rev-vdW-DF2 run on the reaction AlH(CH3)2Cl* + RuCl3* → Al(CH3)2Cl* + RuHCl3* on Al-terminated RuAl(100) (remark: the barrier may be far too high, as the path may not begin at the reactant's lowest pose) finished: r(Al···H) of the scissile bond in the transition structure = 1.88 Å, d(H–Ru) at the transition state for the incipient bond = 2.48 Å, magnitude of the imaginary vibrational wavenumber at the saddle point, slab kept rigid = 59 cm-1, net atomic Bader charges summed over the adsorbate in the transition state = -3.25 e, zero-point energy correction to the forward activation energy = -0.02 eV